Simulation summary

Formula; Space group; System; Method; Remark; Substitution energy [eV]
Mg2HfSnO6; R3; V substituting for Hf, 1 in 4; PBEsol; -; 3.9
Ca₂Ag₄ZnGa₃; C222; gallium-site indium (In_{Ga}) (4-fold site), 1/9 substitution; PBEsol; -; 0.1
YRuPdSi₂; I-4m2; silicon-site lead (Pb_{Si}), 1/10 substitution; SCAN+rVV10; doubtful: it includes the strain energy of another functional's geometry; 2.5
VSbO₅; C2/c; antimony-site bismuth (Bi_{Sb}), 1/4 substitution; HSE06; doubtful: it includes the strain energy of another functional's geometry; 2.7